Computed values

RPBE//rev-vdW-DF2 gives the PF3 adsorbate on the Al/Ir-terminated IrAl(110) facet (remark: the same calculation in rev-vdW-DF2 missed its lab check) an energy of adsorption (negative = exothermic) of -1.43 eV and a formation energy relative to HF(g), PH3(g) and H2(g) of -2.44 eV.
RPA@PBEsol//r²SCAN+rVV10 gives HCl on bare θ-TaN(0001) with an Ta outermost layer (coverage 1.12 per nm², intact) (remark: not checked against measurements; the surface is metastable, as it has a lower form; at best metastable, as a reacted form is lower in r2SCAN+rVV10) an adsorption energy, defined as E(adsorbate/surface) − E(surface) − E(free adsorbate) of -0.18 eV.
optB88-vdW//rev-vdW-DF2 gives SiHF3 adsorbed on Ru(0001) (remark: the same calculation in rev-vdW-DF2 missed its lab check) an energy of adsorption (negative = exothermic) of -0.29 eV and a formation energy relative to HF(g), SiH4(g) and H2(g) of -4.36 eV.
optB88-vdW//rev-vdW-DF2 predicts that adsorbed CH3C(O)CHCCH2 on the Si-terminated (011) facet of PtSi (axes chosen so that b < a < c) (remark: the same calculation in rev-vdW-DF2 missed its lab check) has an energy of adsorption (negative = exothermic) of -3.33 eV and a formation energy relative to CH4(g), H2O(g) and H2(g) of 3.81 eV.
rev-vdW-DF2//r²SCAN+rVV10 predicts that atomic H adsorbed on Ge(111), with one H on each top Ge atom (coverage 0.80 per nm²) (remark: not checked against measurements; at best metastable, as a reacted form is lower in r2SCAN+rVV10; a bond of the surface opens) has an adsorption energy, defined as E(adsorbate/surface) − E(surface) − E(free adsorbate) of -0.98 eV and an E_ads (vs. ½ H2) of 1.45 eV.
RPBE//rev-vdW-DF2 predicts that the Si2Cl6 adsorbate on the Co/Si-terminated CoSi2(110) facet (remark: the same calculation in rev-vdW-DF2 missed its lab check) has an energy of adsorption (negative = exothermic) of 0.61 eV and a formation energy relative to HCl(g), SiH4(g) and H2(g) of -3.41 eV.
HSE06-D3//r²SCAN+rVV10 predicts that Sn(NMe2)4 adsorbed on α-quartz SiO2(0001) with 9.7 geminal silanols per nm² (coverage 0.70 per nm², intact) (remark: the same calculation in r2SCAN+rVV10 missed its lab check; at best metastable, as a reacted form is lower in r2SCAN+rVV10) has an adsorption energy, defined as E(adsorbate/surface) − E(surface) − E(free adsorbate) of -0.96 eV.
r²SCAN+rVV10 gives SiMe3Cl adsorbed on fluorinated anatase TiO2(101), with 5.2 terminal F and 5.2 bridging F per nm² (coverage 0.86 per nm², intact) (remark: not checked against measurements) an adsorption energy, defined as E(adsorbate/surface) − E(surface) − E(free adsorbate) of -0.39 eV.
ωB97M-V//r²SCAN+rVV10 predicts that clean Si0.5Ge0.5(100)-p(2×2) with buckled dimers and adsorbed BCl3 (coverage 0.82 per nm², intact) (remark: the same calculation in r2SCAN+rVV10 missed its lab check; one random arrangement of the alloy; at best metastable, as a reacted form is lower in r2SCAN+rVV10) has an adsorption energy, defined as E(adsorbate/surface) − E(surface) − E(free adsorbate) of -0.53 eV.
rev-vdW-DF2//r²SCAN+rVV10 gives W(CO)6/Si(111):H, with each top-layer Si bonded to a single H (coverage 0.87 per nm², intact) (remark: not checked against measurements) an adsorption energy, defined as E(adsorbate/surface) − E(surface) − E(free adsorbate) of -0.28 eV.
r²SCAN+rVV10 predicts that H2O adsorbed on the hydroxylated monoclinic ZrO2 (001) surface (7.5 bridging OH/nm²) (coverage 0.93 per nm², intact) (remark: not checked against measurements) has an adsorption energy, defined as E(adsorbate/surface) − E(surface) − E(free adsorbate) of -0.94 eV.
ωB97M-V//r²SCAN+rVV10 gives SiH(NMe2)3 adsorbed on fluorinated wurtzite ZnO(10-10), with 11.9 F per nm² (coverage 0.75 per nm², intact) (remark: not checked against measurements; the surface is metastable, as it has a lower form; a bond of the surface opens) an adsorption energy, defined as E(adsorbate/surface) − E(surface) − E(free adsorbate) of -1.61 eV.
vdW-DF2 gives NEt3 adsorbed on Mo(110), with half a layer of O in threefold hollows (2×1) (coverage 0.89 per nm², intact) (remark: not checked against measurements) an adsorption energy, defined as E(adsorbate/surface) − E(surface) − E(free adsorbate) of -0.69 eV.
RPBE-D3//r²SCAN+rVV10 predicts that (di-sec-butylamino)silane adsorbed on hydroxylated α-Al2O3(0001), with 15.3 bridging OH per nm² (coverage 0.73 per nm², intact) (remark: not checked against measurements) has an adsorption energy, defined as E(adsorbate/surface) − E(surface) − E(free adsorbate) of -0.88 eV.
r²SCAN+rVV10 gives HfCl4/IrO2(110), clean surface (coverage 0.83 per nm², intact) (remark: this method missed its lab check; partly dissociated, with a bond stretched by over 18%; the thin slab distorts; at best metastable, as a reacted form is lower in r2SCAN+rVV10) an adsorption energy, defined as E(adsorbate/surface) − E(surface) − E(free adsorbate) of -4.52 eV.
rev-vdW-DF2//r²SCAN+rVV10 predicts that EtSH adsorbed on bare bixbyite Y2O3(111) (coverage 0.52 per nm², intact) (remark: not checked against measurements; at best metastable, as a reacted form is lower in r2SCAN+rVV10) has an adsorption energy, defined as E(adsorbate/surface) − E(surface) − E(free adsorbate) of -0.97 eV.
RPBE//rev-vdW-DF2 predicts that Si2Cl6 surface species on a NiSi2(111) slab with silicon termination (remark: the same calculation in rev-vdW-DF2 missed its lab check) has an energy of adsorption (negative = exothermic) of 0.38 eV and a formation energy relative to HCl(g), SiH4(g) and H2(g) of -3.64 eV.
r²SCAN+rVV10 gives SnCl4(ads) on a-HfO2, OH site density 6.7 /nm² (coverage 0.84 per nm², intact) (remark: not checked against measurements; one small patch, and a learned potential made the glass) an adsorption energy, defined as E(adsorbate/surface) − E(surface) − E(free adsorbate) of -2.24 eV.
ωB97M-V//r²SCAN+rVV10 predicts that CH3 adsorbed on a β-Si3N4(0001) surface terminated with 6.0 NH2 nm⁻² and 6.0 NH nm⁻² (coverage 0.67 per nm², intact) (remark: not checked against measurements) has an adsorption energy, defined as E(adsorbate/surface) − E(surface) − E(free adsorbate) of -0.16 eV.
vdW-DF2 predicts that NF3 adsorbed on TiN(111) whose next N layer is made up entirely of O, with one H per three O, attached to O (coverage 1.08 per nm², intact) (remark: not checked against measurements; an idealized termination; at best metastable, as a reacted form is lower in r2SCAN+rVV10) has an adsorption energy, defined as E(adsorbate/surface) − E(surface) − E(free adsorbate) of -0.23 eV.
rev-vdW-DF2 predicts that RhI3* on the Si-terminated RhSi(011) surface (MnP structure type, axes b < a < c) (remark: this method missed its lab check) has an energy of adsorption (negative = exothermic) of -5.14 eV and a formation energy referenced to solid Rh and gas-phase HI and H2 of -4.05 eV.
RPBE-D3//r²SCAN+rVV10 predicts that atomic N on bare alpha-MoO3(010) (coverage 0.77 per nm²) (remark: not checked against measurements; at best metastable, as a reacted form is lower in r2SCAN+rVV10; a bond of the surface opens) has an adsorption energy, defined as E(adsorbate/surface) − E(surface) − E(free adsorbate) of -2.24 eV and an E_ads (vs. ½ N2) of 2.82 eV.
vdW-DF2 predicts that HfCp2Me2 adsorbed on bare Co(0001) (coverage 1.19 per nm², intact) (remark: the same calculation in r2SCAN+rVV10 missed its lab check) has an adsorption energy, defined as E(adsorbate/surface) − E(surface) − E(free adsorbate) of -0.65 eV.
vdW-DF2 gives SiH2(NEt2)2 adsorbed on bare Ir(111) (coverage 0.63 per nm², intact) (remark: the same calculation in r2SCAN+rVV10 missed its lab check; at best metastable, as a reacted form is lower in r2SCAN+rVV10) an adsorption energy, defined as E(adsorbate/surface) − E(surface) − E(free adsorbate) of -0.94 eV.
HSE06-D3//r²SCAN+rVV10 gives HfCl4 adsorbed on AlN(0001) with OH on 3/4 of the top Al atoms and H2O on the remaining 1/4 (coverage 1.00 per nm², intact) (remark: not checked against measurements; the slab has an unscreened polarization field; the surface is metastable, as it has a lower form; at best metastable, as a reacted form is lower in r2SCAN+rVV10; a bond of the surface opens) an adsorption energy, defined as E(adsorbate/surface) − E(surface) − E(free adsorbate) of -2.40 eV.
RPBE//rev-vdW-DF2 gives CH3 adsorbed on Rh(111) precovered with 4.0 CHC per nm² (1.01 nm² cell) (remark: the same calculation in rev-vdW-DF2 missed its lab check on clean surfaces; the surface itself rearranges; the layer rearranges into a lower form than its reference) an energy of adsorption (negative = exothermic) of -1.31 eV and a shift in adsorption energy vs. the clean surface (positive if weaker) of 0.10 eV.
RPBE//rev-vdW-DF2 gives SiCl3F adsorbed on Si-terminated TaSi2(10-12) (remark: the same calculation in rev-vdW-DF2 missed its lab check) an energy of adsorption (negative = exothermic) of 0.22 eV and an E_form using HF, SiH4, HCl and H2 gases as references of -3.00 eV.
rev-vdW-DF2 predicts that SiF3CH3 adsorbed on the Si-terminated (10-11) surface of hexagonal MoSi2 (remark: this method missed its lab check) has an energy of adsorption (negative = exothermic) of -0.31 eV and an E_form using CH4, SiH4, HF and H2 gases as references of -4.18 eV.
RPBE-D3//r²SCAN+rVV10 predicts that NH3 adsorbed on freestanding graphene (coverage 0.77 per nm², intact) has an adsorption energy, defined as E(adsorbate/surface) − E(surface) − E(free adsorbate) of -0.14 eV.
rev-vdW-DF2//r²SCAN+rVV10 predicts that H2S adsorbate on hexagonal La2O3(0001) bearing 10.0 OH per nm² from hydroxylation (coverage 0.83 per nm², intact) (remark: not checked against measurements; one of several forms of this termination; the surface is metastable, as it has a lower form; at best metastable, as a reacted form is lower in r2SCAN+rVV10) has an adsorption energy, defined as E(adsorbate/surface) − E(surface) − E(free adsorbate) of -0.46 eV.
r²SCAN+rVV10//rev-vdW-DF2 gives cyclo[CH(SiH3)CHCHCHCH] adsorbed on Sc/Si-terminated ScSi(010) (axes c < a < b) (remark: the same calculation in rev-vdW-DF2 missed its lab check; the program warned about an electronic state) an energy of adsorption (negative = exothermic) of -2.29 eV and a formation energy relative to SiH4(g), CH4(g) and H2(g) of 4.47 eV.
rev-vdW-DF2 predicts that Al(CH3)3 adsorbed on Al/Ni-terminated NiAl(110) (remark: this method missed its lab check) has an energy of adsorption (negative = exothermic) of -0.91 eV and a formation energy referenced to solid Al and gas-phase CH4 and H2 of 1.10 eV.